Calculated properties

Q: What does r²SCAN give for an O atom (bonded to 1 In, 1 Ga and 2 Zn; 2.98 Å from the defect) at an O vacancy holding one H (charge -1; as H on metal; the missing O was bonded to 1 In, 2 Ga and 1 Zn; nearest metals Zn at 1.8 Å, Ga at 2.2 Å, Ga at 2.4 Å, In at 2.5 Å and Ga at 2.9 Å) in a-InGaZnO₄ (remark: such values missed their lab check; a learned potential made the glass; it may ionize in a larger cell; metals trap two of the electrons, and in HSE06 such forms are almost never as stable as charge +1; includes a lasting rearrangement of the glass)?
A: The quadrupole coupling C_Q of ¹⁷O is 1.51 MHz and the field-gradient asymmetry η is 0.88.